First-principles data

formula & case & method & remark & electronic adsorption energy ΔE_ads, exothermic negative [eV] \\
\hline
Hf(OMe)4 adsorbed on dried amorphous SiO2, with strained, exposed Si and 1.4 free OH per nm² & coverage 0.69 per nm², intact & RPBE-D3//r2SCAN+rVV10 & the same calculation in r2SCAN+rVV10 missed its lab check; one small patch, and a learned potential made the glass; counts from the monomer, though the vapour can be largely dimers; the surface is metastable, as it has a lower form; at best metastable, as a reacted form is lower in r2SCAN+rVV10 & -2.43 \\
ClF3/a-Si3N4 (4.3 NH2 nm⁻², 4.3 NH nm⁻²) & intact molecule, surface coverage 0.86 nm^-2 & r2SCAN+rVV10 & not checked against measurements; one small patch, and a learned potential made the glass; the surface is metastable, as it has a lower form; at best metastable, as a reacted form is lower in r2SCAN+rVV10 & -1.53 \\